| formula | space group | case | theory | remark | result |
|---|---|---|---|---|---|
| monoclinic vanadium molybdenum germanide (VMoGe4) | P2_1/m | (010) slab, 6.9 Å thick film | r2SCAN meta-GGA | - | density of electronic states g(E) within roughly 0.2 eV on either side of the Fermi level 0.649 states/eV per atom |
| tetragonal HfZrZn intermetallic | I4mm | (110) slab, 11.4 Å thick film | DFT (PBEsol) | - | density of electronic states g(E) within roughly 0.2 eV on either side of the Fermi level 0.986 states/eV per atom |
| tetragonal cobalt hafnium silicide (Co2HfSi2) | I4/mmm | (100) slab, 3.7 Å thick film | DFT (PBE) | - | density of electronic states g(E) within roughly 0.2 eV on either side of the Fermi level 0.861 states/eV per atom |
| palladium nickel silicide (PdNiSi2) | - | (010)-cut slab, ~11 Å thick, indexed on the ordered crystal's axes, outermost Si replaced by Sn | DFT (PBE) | - | density of electronic states g(E) within roughly 0.2 eV on either side of the Fermi level 0.420 states/eV per atom |
| marcasite lithium superoxide | Pnnm | - | DFT (PBEsol) | - | density of electronic states g(E) within roughly 0.2 eV on either side of the Fermi level 0.619 states/eV per atom |
| cubic vanadium nickel silicide (VNiSi) | F-43m | (110) slab, 9.7 Å thick film | DFT (PBE) | doubtful | density of electronic states g(E) within roughly 0.2 eV on either side of the Fermi level 0.786 states/eV per atom |
| orthorhombic ordered Hf0.5Zr0.5Ge (100) | Pmmn | 4.0 Å thick film | optB88-vdW | - | density of electronic states g(E) within roughly 0.2 eV on either side of the Fermi level 1.026 states/eV per atom |
| Ta2SSe3 | Pm | sheet, 2 layers | DFT-LDA | - | density of electronic states g(E) within roughly 0.2 eV on either side of the Fermi level 0.729 states/eV per atom |
| tetragonal Ti4CN3 (110) | P4/mmm | 8.5 Å thick film | DFT (PBE) | - | density of electronic states g(E) within roughly 0.2 eV on either side of the Fermi level 0.381 states/eV per atom |
| molybdenum | - | (001)-cut slab, ≈8 Å thick, Mo → Au substitution at the outermost Mo sites | DFT-LDA | - | density of electronic states g(E) within roughly 0.2 eV on either side of the Fermi level 0.951 states/eV per atom |
| TiSi | - | (100) film, about 10 Å thick, with C for the outermost Si | DFT-LDA | - | density of electronic states g(E) within roughly 0.2 eV on either side of the Fermi level 0.525 states/eV per atom |
| Ni2Ag3 | C2/m | - | revPBE | doubtful | density of electronic states g(E) within roughly 0.2 eV on either side of the Fermi level 0.758 states/eV per atom; spin polarisation near the Fermi level -36.17 % |
| orthorhombic AlCu intermetallic | Pmmn | (001) slab, 10.3 Å thick film | DFT (PBE) | - | density of electronic states g(E) within roughly 0.2 eV on either side of the Fermi level 0.357 states/eV per atom |
| monoclinic Ag2CuSn intermetallic | P2_1/m | - | PBEsol+D3(BJ) | - | density of electronic states g(E) within roughly 0.2 eV on either side of the Fermi level 0.264 states/eV per atom |
| trigonal PbGeCTe | P3m1 | 2D sheet, 1 monolayer | rev-vdW-DF2 | - | density of electronic states g(E) within roughly 0.2 eV on either side of the Fermi level 0.236 states/eV per atom |
| NiSi2 | Fm-3m | (111) surface, 15.6 Å film | DFT (PBEsol) | - | density of electronic states g(E) within roughly 0.2 eV on either side of the Fermi level 0.321 states/eV per atom |
| T′-lanthanum copper oxide (100) | I4/mmm | 4.0 Å thick film | r2SCAN meta-GGA | - | density of electronic states g(E) within roughly 0.2 eV on either side of the Fermi level 0.204 states/eV per atom |
| tetragonal IrPtAl2 intermetallic | P4/mmm | (110) slab, 4.1 Å thick film | DFT (PBE) | - | density of electronic states g(E) within roughly 0.2 eV on either side of the Fermi level 0.623 states/eV per atom |
| θ-tantalum mononitride | - | - | r2SCAN meta-GGA | - | density of electronic states g(E) within roughly 0.2 eV on either side of the Fermi level 0.029 states/eV per atom |
| rhombohedral NbSSe | R3m | - | DFT (PBE) | - | density of electronic states g(E) within roughly 0.2 eV on either side of the Fermi level 0.878 states/eV per atom; avg. Fermi velocity v_F 2.349 10⁵ m/s |
| monoclinic bismuth tantalum selenide (BiTaSe4) | Cm | 2D sheet, 2-layer | PBE+D3(BJ) | - | density of electronic states g(E) within roughly 0.2 eV on either side of the Fermi level 0.274 states/eV per atom |
| hexagonal titanium palladium germanide (TiPdGe) | P-62m | (10-10) slab, 15.1 Å thick film | vdW-DF-cx | - | density of electronic states g(E) within roughly 0.2 eV on either side of the Fermi level 0.719 states/eV per atom |
| MgIn | P4/mmm | (110) surface, 9.1 Å film | DFT (PBEsol) | doubtful: the k-mesh, or the interpolation on it, may be too coarse | density of electronic states g(E) within roughly 0.2 eV on either side of the Fermi level 0.529 states/eV per atom |
| rocksalt cadmium(II) oxide (001) | - | 11.8 Å thick film | DFT (PBE) | - | density of electronic states g(E) within roughly 0.2 eV on either side of the Fermi level 0.051 states/eV per atom |